Calculations on the gas-phase dissociation InMe2(OH) → InMe(OH) + CH3 with r2SCAN-D4//ωB97X-D3(BJ) (remark: not checked against measurements) yield a bond dissociation energy (BDE) at 0 K of 2.33 eV.
Calculations on the gas-phase dissociation InCl2(dmp) → InCl2 + dmp (dmp: 3-dimethylaminopropyl) with ωB97M-V//ωB97X-D3(BJ) (remark: not checked against measurements) yield a bond dissociation energy (BDE) at 0 K of 3.59 eV.
Calculations on the gas-phase dissociation AuMe → Au + CH3 with CCSD(T)//ωB97X-D3(BJ) (remark: not checked against measurements) yield a bond dissociation energy (BDE) at 0 K of 2.67 eV.
Calculations on the gas-phase dissociation AlMe2(SH) → AlMe(SH) + CH3 with B2GP-PLYP-D3(BJ)//ωB97X-D3(BJ) (remark: not checked against measurements) yield a bond dissociation energy (BDE) at 0 K of 3.43 eV.
With ωB97M-V//ωB97X-D3(BJ), we obtain for the gas-phase dissociation NCO → CN + O (parent molecule: the neutral radical of the isocyanato ligand) (remark: not checked against measurements; unsure, as CCSD(T) disagrees) a bond dissociation energy (BDE) at 0 K of 6.16 eV.
With B2GP-PLYP-D3(BJ)//ωB97X-D3(BJ), we obtain for the gas-phase dissociation AlH3(SMe2) → AlH3 + Me2S (remark: not checked against measurements) a bond dissociation energy (BDE) at 0 K of 0.89 eV.
With CCSD(T)//ωB97X-D3(BJ), we obtain for cleavage of the IrF3–F bond in gas-phase IrF4 (remark: not checked against measurements) a bond dissociation energy (BDE) at 0 K of 3.80 eV.
Calculations on the gas-phase dissociation HfCl3(NC4H8) → HfCl3 + NC4H8 (ligand: pyrrolidino) with PBE0-D3(BJ)//ωB97X-D3(BJ) (remark: not checked against measurements) yield a bond dissociation energy (BDE) at 0 K of 4.07 eV.
With PBE0-D3(BJ)//ωB97X-D3(BJ), we obtain for the gas-phase dissociation WCl3Br2 → WCl2Br2 + Cl (remark: not checked against measurements) a bond dissociation energy (BDE) at 0 K of 2.74 eV.
With PBE0-D3(BJ)//ωB97X-D3(BJ), we obtain for the gas-phase dissociation GeOBr2 → GeOBr + Br (remark: not checked against measurements) a bond dissociation energy (BDE) at 0 K of 2.71 eV.
With r2SCAN-D4//ωB97X-D3(BJ), we obtain for bond scission in a free ZrCl2(NH2) molecule to form ZrCl2 and NH2 (remark: not checked against measurements) a bond dissociation energy (BDE) at 0 K of 4.42 eV.
With CCSD(T)//ωB97X-D3(BJ), we obtain for the gas-phase dissociation GaMe(SH) → Ga(SH) + CH3 (remark: not checked against measurements) a bond dissociation energy (BDE) at 0 K of 1.11 eV.
With PBE0-D3(BJ)//ωB97X-D3(BJ), we obtain for the gas-phase dissociation Ir(hfac)(C2H4) → Ir(C2H4) + hfac (hfac: hexafluoroacetylacetonato) (remark: not checked against measurements) a bond dissociation energy (BDE) at 0 K of 3.98 eV.
With r2SCAN-D4//ωB97X-D3(BJ), we obtain for the gas-phase dissociation Ge(CF3) → Ge + CF3 (remark: not checked against measurements; an atom's spin-orbit lowering may be too small) a bond dissociation energy (BDE) at 0 K of 2.45 eV.
Calculations on the gas-phase dissociation TaF4(OSiMe3) → TaF4 + OSiMe3 with ωB97M-V//ωB97X-D3(BJ) (remark: not checked against measurements) yield a bond dissociation energy (BDE) at 0 K of 5.44 eV.
Calculations on the gas-phase dissociation Hf(OMe)4(NCMe) → Hf(OMe)4 + MeCN (NCMe: acetonitrile) with r2SCAN-D4//ωB97X-D3(BJ) (remark: not checked against measurements) yield a bond dissociation energy (BDE) at 0 K of 0.32 eV.
With r2SCAN-D4//ωB97X-D3(BJ), we obtain for cleavage of the SbBr3–O bond in gas-phase SbOBr3 (remark: not checked against measurements) a bond dissociation energy (BDE) at 0 K of 2.49 eV.
Calculations on the gas-phase dissociation Ru(CO)3(tBu-dad) → Ru(CO)3 + tBu-dad (tBu-dad: 1,4-di-tert-butyl-1,4-diazabutadiene) with r2SCAN-D4//ωB97X-D3(BJ) (remark: not checked against measurements) yield a bond dissociation energy (BDE) at 0 K of 2.95 eV.
Calculations on the gas-phase dissociation PHEt → PH + C2H5 with ωB97M-V//ωB97X-D3(BJ) (remark: not checked against measurements) yield a bond dissociation energy (BDE) at 0 K of 2.80 eV.
Calculations on cleavage of the WO2Br–Br bond in gas-phase WO2Br2 with PBE0-D3(BJ)//ωB97X-D3(BJ) (remark: not checked against measurements) yield a bond dissociation energy (BDE) at 0 K of 4.00 eV.
With r2SCAN-D4//ωB97X-D3(BJ), we obtain for the gas-phase dissociation Co(CO)(NO)(SMe2) → Co(CO)(SMe2) + NO (remark: not checked against measurements) a bond dissociation energy (BDE) at 0 K of 2.50 eV.
Calculations on the gas-phase dissociation W(OH)2 → W(OH) + OH with ωB97M-V//ωB97X-D3(BJ) (remark: not checked against measurements; a ground state's spin is unsure) yield a bond dissociation energy (BDE) at 0 K of 5.44 eV.
Calculations on the gas-phase dissociation IrCp(chd) → Ir(chd) + Cp (chd: 1,3-cyclohexadiene) with ωB97M-V//ωB97X-D3(BJ) (remark: not checked against measurements) yield a bond dissociation energy (BDE) at 0 K of 5.57 eV.
Calculations on bond scission in a free Mo(C2H4)(CO)4 molecule to form Mo(CO)4 and C2H4 with r2SCAN-D4//ωB97X-D3(BJ) (remark: not checked against measurements) yield a bond dissociation energy (BDE) at 0 K of 1.33 eV.
Calculations on the gas-phase dissociation Hhfac → CF3C(OH)CHCO + CF3 (parent molecule: hexafluoroacetylacetone (enol)) with B2GP-PLYP-D3(BJ)//ωB97X-D3(BJ) (remark: not checked against measurements) yield a bond dissociation energy (BDE) at 0 K of 3.64 eV.
With CCSD(T)//ωB97X-D3(BJ), we obtain for the gas-phase dissociation NbO(OMe) → NbO + OCH3 (remark: not checked against measurements; some of this molecule's thresholds have a large triples correction) a bond dissociation energy (BDE) at 0 K of 4.24 eV.
With r2SCAN-D4//ωB97X-D3(BJ), we obtain for the gas-phase dissociation SnH2(OMe2) → SnH(OMe2) + H (remark: not checked against measurements) a bond dissociation energy (BDE) at 0 K of 2.68 eV.
Calculations on the gas-phase dissociation GeHMe2Cl → GeHMe2 + Cl with CCSD(T)//ωB97X-D3(BJ) (remark: not checked against measurements) yield a bond dissociation energy (BDE) at 0 K of 4.38 eV.
Calculations on the gas-phase dissociation BH2(OiPr) → BH(OiPr) + H with PBE0-D3(BJ)//ωB97X-D3(BJ) (remark: not checked against measurements) yield a bond dissociation energy (BDE) at 0 K of 4.24 eV.
Calculations on the gas-phase dissociation Al(vinyl)Cl2 → Al(vinyl)Cl + Cl with CCSD(T)//ωB97X-D3(BJ) (remark: not checked against measurements) yield a bond dissociation energy (BDE) at 0 K of 5.14 eV.
Calculations on the gas-phase dissociation ZnMe(SiCl3) → ZnMe + SiCl3 with r2SCAN-D4//ωB97X-D3(BJ) (remark: not checked against measurements) yield a bond dissociation energy (BDE) at 0 K of 2.89 eV.
Calculations on bond scission in a free WCl(NH2) molecule to form WCl and NH2 with PBE0-D3(BJ)//ωB97X-D3(BJ) (remark: not checked against measurements; a ground state's spin is unsure) yield a bond dissociation energy (BDE) at 0 K of 4.12 eV.